| Formula | Case | Theory | Remark | Photon energy at which the O K-edge absorption cross section first reaches 0.25 Mb [eV] | Normalized first moment of the O K-edge XAS spectrum over 528–548 eV [eV] | X-ray absorption peak energy Ep (O K edge, 1st of 6 peaks) [eV] | Energy of the 2nd of 6 peaks in the O K-edge XANES [eV] | O K-edge XAS peak energy E_peak (3rd of 6) [eV] | Position of the 4th of 6 absorption peaks at the O K edge [eV] |
|---|---|---|---|---|---|---|---|---|---|
| amorphous In-Ga-Zn oxide (In:Ga:Zn = 5:1:6) | O atom (neighbours Zn at 2.12 Å (which has 4 O), In at 2.13 Å (5 O), In at 2.16 Å (5 O), Zn at 2.17 Å (5 O); 2.27 Å from the defect) at an O vacancy (charge +2; the missing O was bonded to 1 In and 3 Zn; nearest metals Zn at 2.0 Å, In at 2.3 Å, Zn at 2.4 Å, Zn at 2.5 Å and In at 3.6 Å), 1 eV broadening, energy scale calibrated to ZnO's measured peak | LAK with a full core hole on r²SCAN geometries | such values missed their lab check; a learned potential made the glass | 531.14 | 538.10 | 532.3 | 533.7 | 537.1 | 539.3 |